Simulation summary

* O_i in an m-HfO2(010) stack between TiN(001) electrodes with 3.7 O/nm² in excess, 2.0 Å from the electrode's outer plane at interface 2, 9.4×10¹³ per cm²: GGA-PBEsol (remark: one site in one model) number of electrons transferred from the defect to the electrode (Bader) -0.95, q_B(O), the net Bader charge -1.25 e
* C on O's site in a stack of amorphous HfO2 between Pt(111) electrodes, 1.2 Å from the electrode's outer plane at interface 1, at a site bonded to 2 Hf + 1 Pt, 9.9×10¹³ per cm²: LAK (remark: one site in one model; the defect moves or rebonds away from this site; includes another atom's leaving its site; run without spin) number of electrons transferred from the defect to the electrode (Bader) 1.43, q_B(C), the net Bader charge 0.61 e
* N on O's site in a stack of monoclinic ZrO2(010) between TiN(001) electrodes, 3.4 Å from the electrode's outer plane at interface 1, in the monoclinic ZrO2, at a site bonded to 1 Ti + 2 Zr, 9.2×10¹³ per cm²: LAK (remark: one site in one model; the defect moves or rebonds away from this site) number of electrons transferred from the defect to the electrode (Bader) -0.35, q_B(N), the net Bader charge -1.70 e
* La on Al's site in a stack of amorphous Al2O3 between TiN(001) electrodes with 5.2 more O per nm², 3.6 Å from the electrode's outer plane at interface 1, in the amorphous Al2O3, at a site bonded to 1 N + 5 O, 8.6×10¹³ per cm²: r²SCAN (remark: one site in one model; the defect moves or rebonds away from this site) number of electrons transferred from the defect to the electrode (Bader) -0.15, La–O bond length, the shortest bond of the La atom 2.3 Å, q_B(La), the net Bader charge 2.22 e
* F on O's site in a stack of amorphous HfO2 between W(110) electrodes, 2.1 Å from the electrode's outer plane at interface 1, at a site bonded to 1 Hf + 3 W, 8.8×10¹³ per cm²: r²SCAN (remark: one site in one model; the defect moves or rebonds away from this site) number of electrons transferred from the defect to the electrode (Bader) 0.51, F–Hf bond length, the shortest bond of the F atom 2.18 Å, q_B(F), the net Bader charge -0.81 e
* N on the O site of o-Hf0.5Zr0.5O2 sandwiched between TiN(111) electrodes having 5.6 more O per nm², 1.5 Å from the electrode's outer plane at interface 1, at a site bonded to 2 Hf + 3 Ti, 6.3×10¹³ per cm²: r²SCAN (remark: one site in one model) number of electrons transferred from the defect to the electrode (Bader) -0.38, N–Ti bond length, the shortest bond of the N atom 2.08 Å, q_B(N), the net Bader charge -1.84 e
* O vacancy in a stack of monoclinic HfO2(001) sandwiched between TaN(001) electrodes, 2.0 Å from the electrode's outer plane at interface 1, at a site bonded to 2 Hf + 1 Ta, 7.5×10¹³ per cm²: LAK (remark: one site in one model; the defect moves or rebonds away from this site; unstable Bader basins) number of electrons transferred from the defect to the electrode (Bader) 1.29